Simulation summary

Crystal & System & Theory & Remark & Shortest S_ads–Mo_surf bond distance [angstrom] \\
\hline
H2S/β-Mo2N(001) (clean surface) & coverage 0.69 per nm², intact & RPBE & the surface is metastable, as it has a lower form; at best metastable, as a reacted form is lower in r2SCAN+rVV10; a bond of the surface opens & 2.53 \\
H2S/Mo(110), clean surface & coverage 0.89 per nm², intact & rev-vdW-DF2 & at best metastable, as a reacted form is lower in r2SCAN+rVV10 & 2.45 \\